crystal & symmetry & method & result \\
\hline
Hf2Pd9Pt & P4/mmm & r²SCAN & real part of the dielectric constant at a wavelength of 633 nm 11; imaginary dielectric function ε$_{2}$(633 nm) 31 \\
glaserite-type K3Na(SeO4)2 & P-3m1 & r²SCAN & electron occupation of the 3p subshell per potassium atom 6.0; occupied K 3p band center relative to the valence band maximum -10.86 eV; electron occupation of the 4p subshell per selenium atom 1.4; occupied Se 4p band center relative to the valence band maximum -4.81 eV; electron occupation of the 2p subshell per oxygen atom 5.0; occupied O 2p band center relative to the valence band maximum -1.70 eV \\
Mg$_{4}$As$_{3}$ & I$\bar{4}$3d & r²SCAN & cell volume per atom 19 Å³ per atom \\
Ca$_{2}$Rh$_{5}$ZnAs$_{2}$ & P4/mbm & r²SCAN & width of the hyperbolic region 0.00 eV; mean interband ε″ (800–2500 nm) 36 \\
BaPtZn$_{2}$ & Cmcm & r²SCAN & K$_{0}$ 54 GPa \\
Li$_{2}$CdGeCl$_{6}$ & R3 & r²SCAN & first-neighbor distance r(Li–Cl) 2.48 Å; first-neighbor distance r(Cd–Cl) 2.60 Å; first-neighbor distance r(Ge–Cl) 2.66 Å \\
NiCu3 & P-6m2 & r²SCAN & net magnetic moment μ 0.0 μB per atom \\
Mg$_{4}$Pd$_{2}$PtAg & R$\bar{3}$m & r²SCAN & absorptive part of the interband relative permittivity at 0.5 eV 117; absorptive part of the interband relative permittivity at 0.75 eV 36; absorptive part of the interband relative permittivity at 1 eV 15; absorptive part of the interband relative permittivity at 1.25 eV 8.2; absorptive part of the interband relative permittivity at 1.5 eV 5.5; absorptive part of the interband relative permittivity at 2 eV 6.1 \\
C$_{18}$H$_{14}$BrNO$_{2}$ & P$\bar{1}$ & r2SCAN+rVV10 & electron DOS effective mass 6.9 m₀; N$_{c}$ at room temperature 4.5e+20 cm⁻³; energy separation between the two lowest conduction bands 0.12 eV; hole eff. mass 10 m₀; valence-band density-of-states effective mass 8.2 m₀; valence band effective density of states N$_{v}$ at room temperature 5.9e+20 cm⁻³ \\
Sr$_{3}$Ta$_{4}$O$_{12}$ & Im$\bar{3}$ & r²SCAN & elastic stiffness constant C$_{11}$ 408 GPa; elastic stiffness constant C$_{12}$ 85.4 GPa; elastic stiffness constant C$_{44}$ 86.7 GPa \\
Ag$_{3}$Au$_{6}$Ge & P2$_{1}$/m & r²SCAN & calculated E$_{gap}$ 0.0 eV \\
RaHg$_{5}$ & P6/mmm & r²SCAN & position of the reflectivity dip 540 nm; reflectivity at the dip wavelength 45 % \\
Y4FeB14 & P4/mnc & r²SCAN & Y 4d projected DOS at the Fermi level (states/eV per Y atom) 0.33; Fe 3d projected DOS at the Fermi level (states/eV per Fe atom) 0.87; B 2p projected DOS at the Fermi level (states/eV per B atom) 0.094 \\
ordered BaMg$_{2}$Ge$_{1.5}$Si$_{0.5}$ & P$\bar{4}$m2 & r²SCAN & V$_{zz}$ at the Ba nucleus 3.06 ×10²¹ V/m²; η of the EFG at Ba 0.10; absolute value of eQV_zz/h at the barium nucleus 17.4 MHz; highest pure quadrupole resonance frequency of barium 8.74 MHz; V$_{zz}$ at the Si nucleus -7.02 ×10²¹ V/m²; η of the EFG at Si 0.00 \\
BaScS$_{2}$F & P4/mmm & r²SCAN & band gap pressure coefficient -7.7 meV/GPa; calculated hydrostatic deformation potential of the gap (dE_g/dlnV) 0.59 eV; calculated direct band gap deformation potential ∂E$_{g}$,dir/∂ln V 1.00 eV; B 75.8 GPa \\
DyFe2Si2 & I4/mmm & r²SCAN & reflectance at 450 nm 39 %; reflectance at 550 nm 46 %; reflectance at 633 nm 47 %; reflectance at 650 nm 47 % \\